According to r2SCAN meta-GGA, iron diffusing by the vacancy mechanism in zirconium diboride in P6/mmm (substitutional on the Zr site, paired with V_Zr) (remark: not checked against measurements; activation energies built on it missed their lab check) has a migration barrier (within the (001) plane) of 4.69 eV, a upper bound on the migration barrier (in all three dimensions) of 7.32 eV and a top of the highest hop in which the guest moves (above the lowest guest-vacancy pair) of 2.02 eV.